Calculated properties

| Crystal | System | Method | Remark | ¹⁷O NMR quadrupolar coupling parameter C_Q [MHz] | η (EFG) |
|---|---|---|---|---|---|
| InGaZnO4 with an amorphous structure | O atom (neighbours Ga at 1.94 Å (which has 6 O), Ga at 1.96 Å (5 O), Ga at 1.97 Å (5 O), Zn at 2.25 Å (4 O); 3.95 Å from the defect) at interstitial H (charge -1; as H on metal; nearest metals Ga at 1.7 Å, Zn at 1.7 Å, Ga at 3.0 Å, In at 3.3 Å and Ga at 3.4 Å) | r2SCAN meta-GGA | such values missed their lab check; a learned potential made the glass; the structure isn't a minimum in HSE06; usually not the lowest form at this charge | -1.46 | 0.54 |